Computed values

rev-vdW-DF2 predicts that Sn2FeMgH6 in Amm2 has a formation energy from the elements of 0.3 eV per atom.